At the r²SCAN level, Al₂Ac₂I in P6₃/mmc, no. 194 shows a resistivity at 300 K of a square wire 8 nm wide in r2SCAN of 39.5 μΩ cm. According to r²SCAN, TiGeTe in P4/nmm, no. 129 has a resistivity at 300 K of a square wire 8 nm wide in r2SCAN of 34.5 μΩ cm. At the r²SCAN level, TiN (titanium mononitride) shows a resistivity at 300 K of a square wire 8 nm wide in r2SCAN of 21.1 μΩ cm. At the r²SCAN level, Ca2RhH6 in Fm-3m shows a resistivity at 300 K of a square wire 8 nm wide in r2SCAN of 45.0 μΩ cm.